Calculated properties

Crystal; Space group; Case; Method; Remark; Result
HgO; P3221; Pd substituting for Hg, 1 in 12; DFT (LDA); doubtful: it includes the strain energy of another functional's geometry; substitutional energy 0.95 eV
Ca2MnSbO6; C2/m; neutral Ca-on-Sb antisite, 40-atom cell, from the pure elements; hybrid DFT (HSE06); "not the ground state; doubtful: it includes the strain energy of another functional's geometry"; defect formation energy 1.15 eV
orthorhombic TaPt5; Cmmm; (010) facet, d_slab = 17.7 Å; DFT (r2SCAN); -; E_surf 1.69 J/m²
rhombohedral LaZnAsN; R3m; -; mBEEF; -; "near-Fermi-level density of states (DOS, window half-width ≈ 0.2 eV) 0.761 states/eV per atom; average vF 2.736 10⁵ m/s"
orthorhombic rubidium iodate; Pmn21; (110) facet, d_slab = 10.9 Å; rSCAN; doubtful: it includes the strain energy of another functional's geometry; E_surf 0.27 J/m²
Sc3SiSe; -; (100) film, about 15 Å thick (on the ordered crystal's own axes), with Fe for the outermost Sc; DFT-PBEsol; -; magnetic moment 0.10 μB per atom
orthorhombic Fe2Co7Si3; Immm; -; SevenNet-0 (machine-learned potential); -; mean atomic volume 11.0 A^3/atom
tetragonal CaCoGa6; P4/mmm; neutral vacant gallium site (VGa) (9-fold site), 32-atom simulation cell; DFT (r2SCAN); -; "average outward displacement of the defect's nearest neighbors -0.139 Å; largest atomic shift in the host crystal 1.148 Å"
hexagonal Pt3B; P6322; sulfur on the boron site (SB), 1 out of 6; AM05; doubtful: it includes the strain energy of another functional's geometry; substitutional energy 2.02 eV
tetragonal IrRh5S8; I-4m2; neutral rhodium on the sulfur site (RhS) (next to 1 Ir and 3 Rh), 28-atom supercell, referenced to the pure elements; hybrid DFT (HSE06); doubtful: it includes the strain energy of another functional's geometry; defect formation energy 3.05 eV
triclinic CdBiSb; P1; -; hybrid DFT (HSE06); -; near-Fermi-level density of states (DOS, window half-width ≈ 0.4 eV) 0.336 states/eV per atom
2H-tantalum(IV) sulfide; -; lead on the tantalum site (PbTa), 1 out of 8; DFT (r2SCAN); doubtful: it includes the strain energy of another functional's geometry; substitutional energy 5.17 eV